Simulation summary

With ωB97M-V/SMD//B3LYP-D4 with no outer waters, we obtain for aqueous [TiOCl2(H2O)3] (distorted octahedral, singlet) (remark: a structure keeps a stray imaginary mode) a lowest Wiberg bond order from Ti to Cl of 0.70, a highest Wiberg bond order from Ti to Cl of 0.72, a Wiberg bond order from Ti to oxo of 2.00, a lowest Wiberg bond order from Ti to water of 0.13 and a highest Wiberg bond order from Ti to water of 0.33.